Calculated properties

According to r2SCAN, an O atom (bonded to 1 In and 2 Ga at 1.85 to 2.07 Å) in amorphous In-Ga-Zn oxide (In:Ga:Zn = 1:2:1) (defect-free, quenched sample 6) (remark: such values missed their lab check; a learned potential made the glass) has a C_Q(¹⁷O) of 5.91 MHz and a quadrupolar asymmetry parameter η<sub>Q</sub> of 0.08. At the HSE06 on r2SCAN geometries level, an O atom (bonded to 2 Ga and 1 Zn at 1.85 to 2.04 Å) in a-InGaZnO<sub>4</sub> obtained at a quenching rate of 3 K ps⁻¹ (defect-free, melt-quenched sample 6) (remark: such values missed their lab check; a learned potential made the glass) shows a C_Q(¹⁷O) of 4.82 MHz. According to HSE06 on r2SCAN geometries, an O atom (bonded to 3 In; 3.08 Å from the defect) at an O vacancy (charge 0; the missing O was bonded to 4 In; nearest metals In at 1.7 Å, In at 2.1 Å, In at 2.1 Å, In at 2.3 Å and Ga at 3.3 Å) in non-crystalline In–Ga–Zn oxide with [In]:[Ga]:[Zn] = 3:2:1 (remark: such values missed their lab check; a learned potential made the glass) has a C_Q(¹⁷O) of 6.17 MHz. At the HSE06 on r2SCAN geometries level, an O atom (bonded to 2 In and 2 Zn; 3.14 Å from the defect) at an O vacancy holding one H (charge -1; as H on metal; the missing O was bonded to 3 In and 1 Ga; nearest metals Ga at 1.8 Å, In at 2.2 Å, In at 2.4 Å, In at 2.5 Å and Ga at 3.4 Å) in amorphous In-Ga-Zn oxide (In:Ga:Zn = 2:1:2) (remark: such values missed their lab check; a learned potential made the glass; it may ionize in a larger cell; metals trap two of the electrons, and in HSE06 such forms are almost never as stable as charge +1; the sign means little, as η is near 1) shows a C_Q(¹⁷O) of -2.02 MHz. According to HSE06 on r2SCAN geometries, an O atom (bonded to 1 In and 3 Zn; 3.28 Å from the defect) at interstitial H (charge +1; as a hydroxyl; nearest metals Zn at 2.3 Å, Zn at 2.4 Å, Ga at 2.8 Å, Zn at 3.1 Å and Ga at 3.2 Å) in non-crystalline In–Ga–Zn oxide with [In]:[Ga]:[Zn] = 1:1:2 (remark: such values missed their lab check; a learned potential made the glass) has a C_Q(¹⁷O) of -2.71 MHz. At the LAK on r2SCAN geometries level, an O atom (bonded to 4 In; 3.77 Å from the defect) at an O vacancy holding one H (charge +1; as H on metal; the missing O was bonded to 1 In and 2 Zn; nearest metals Zn at 1.9 Å, In at 1.9 Å, Zn at 2.4 Å, In at 3.4 Å and In at 3.5 Å) in amorphous InZnO_x (In/Zn = 2/1) (remark: such values missed their lab check; a learned potential made the glass) shows a C_Q(¹⁷O) of -2.46 MHz. At the r2SCAN level, an O atom (bonded to 4 In; 3.13 Å from the defect) at interstitial H (charge +1; as a hydroxyl; nearest metals In at 2.6 Å, In at 2.7 Å, In at 2.8 Å, In at 2.9 Å and In at 2.9 Å) in amorphous In<sub>2</sub>O<sub>3</sub> (remark: such values missed their lab check; a learned potential made the glass; the sign means little, as η is near 1) shows a C_Q(¹⁷O) of 1.69 MHz and a quadrupolar asymmetry parameter η<sub>Q</sub> of 0.98. At the r2SCAN level, an O atom (bonded to 4 Zn; 3.57 Å from the defect) at interstitial H (charge -1; as a hydroxyl; nearest metals Zn at 2.4 Å, Ga at 2.4 Å, Zn at 2.5 Å, Zn at 2.7 Å and Zn at 2.7 Å) in amorphous Ga-Zn oxide (Ga:Zn = 1:5) (remark: such values missed their lab check; a learned potential made the glass; metals trap two of the electrons, and in HSE06 such forms are almost never as stable as charge +1; includes a lasting rearrangement of the glass; the sign means little, as η is near 1) shows a C_Q(¹⁷O) of -1.23 MHz and a quadrupolar asymmetry parameter η<sub>Q</sub> of 0.90. According to r2SCAN, an O atom (bonded to 1 Ga and 2 Zn; to 1 Ga and 3 Zn without the defect; 3.46 Å from the defect) at interstitial H (charge -1; as a hydroxyl; nearest metals Zn at 2.2 Å, Zn at 2.4 Å, Zn at 2.5 Å, Zn at 2.6 Å and Zn at 2.7 Å) in amorphous Ga-Zn oxide (Ga:Zn = 1:2) (remark: such values missed their lab check; a learned potential made the glass; metals trap two of the electrons, and in HSE06 such forms are almost never as stable as charge +1; includes a lasting rearrangement of the glass; the sign means little, as η is near 1) has a C_Q(¹⁷O) of 3.43 MHz and a quadrupolar asymmetry parameter η<sub>Q</sub> of 0.92. According to HSE06 on r2SCAN geometries, an O atom (bonded to 1 Ga and 2 Zn; 3.19 Å from the defect) at an O vacancy (charge 0; the missing O was bonded to 2 In and 2 Zn; nearest metals In at 1.5 Å, Zn at 1.8 Å, Zn at 2.2 Å, Ga at 3.0 Å and In at 3.1 Å) in non-crystalline In–Ga–Zn oxide with [In]:[Ga]:[Zn] = 1:1:4 (remark: such values missed their lab check; a learned potential made the glass) has a C_Q(¹⁷O) of 4.21 MHz. According to HSE06 on r2SCAN geometries, an O atom (bonded to 2 Ga and 2 Zn; 2.92 Å from the defect) at an O vacancy (charge +2; the missing O was bonded to 2 Ga and 1 Zn; nearest metals Zn at 2.2 Å, Ga at 2.9 Å, Ga at 3.4 Å, Ga at 3.4 Å and Zn at 3.4 Å) in amorphous GaZnO_x (Ga/Zn = 2/1) (remark: such values missed their lab check; a learned potential made the glass; includes a lasting rearrangement of the glass) has a C_Q(¹⁷O) of 3.00 MHz. According to HSE06 on r2SCAN geometries, an O atom (bonded to 3 In; 3.10 Å from the defect) at an O vacancy holding one H (charge -1; as H on metal; the missing O was bonded to 2 In and 1 Ga; nearest metals In at 2.0 Å, In at 2.1 Å, Ga at 2.1 Å, Zn at 2.7 Å and Zn at 3.2 Å) in non-crystalline In–Ga–Zn oxide with [In]:[Ga]:[Zn] = 2:1:1 (remark: such values missed their lab check; a learned potential made the glass; it may ionize in a larger cell; metals trap two of the electrons, and in HSE06 such forms are almost never as stable as charge +1) has a C_Q(¹⁷O) of 5.68 MHz. According to HSE06 on r2SCAN geometries, an O atom (bonded to 1 Ga and 2 Zn; 3.53 Å from the defect) at an O vacancy (charge 0; the missing O was bonded to 2 Ga and 2 Zn; nearest metals Ga at 1.2 Å, Ga at 1.6 Å, Zn at 2.4 Å, Zn at 2.4 Å and Zn at 3.4 Å) in amorphous GaZnO_x (Ga/Zn = 1/1) (remark: such values missed their lab check; a learned potential made the glass) has a C_Q(¹⁷O) of 5.17 MHz. At the HSE06 on r2SCAN geometries level, an O atom (bonded to 1 In and 2 Ga at 1.82 to 2.52 Å) in amorphous InGaO_x (In/Ga = 1/5) (defect-free, melt-quenched sample 5) (remark: such values missed their lab check; a learned potential made the glass; the sign means little, as η is near 1) shows a C_Q(¹⁷O) of 5.84 MHz. At the LAK on r2SCAN geometries level, an O atom (bonded to 1 Ga and 2 Zn; 3.16 Å from the defect) at an O vacancy holding one H (charge -1; as H on metal; the missing O was bonded to 2 Ga and 1 Zn; nearest metals Ga at 1.6 Å, Zn at 1.7 Å, Ga at 1.9 Å, Ga at 2.9 Å and Zn at 3.4 Å) in amorphous In-Ga-Zn oxide (In:Ga:Zn = 1:3:2) (remark: such values missed their lab check; a learned potential made the glass; it may ionize in a larger cell; metals trap two of the electrons, and in HSE06 such forms are almost never as stable as charge +1; the sign means little, as η is near 1) shows a C_Q(¹⁷O) of -3.97 MHz. According to LAK on r2SCAN geometries, an O atom (bonded to 1 In and 3 Zn; 2.97 Å from the defect) at an O vacancy holding two H (charge +2; as one H on metal and a hydroxyl; the missing O was bonded to 4 Zn; nearest metals Zn at 1.7 Å, Zn at 2.0 Å, Zn at 2.2 Å, Zn at 2.6 Å and In at 3.1 Å) in amorphous In-Zn oxide (In:Zn = 1:5) (remark: such values missed their lab check; a learned potential made the glass; includes a lasting rearrangement of the glass) has a C_Q(¹⁷O) of -1.53 MHz.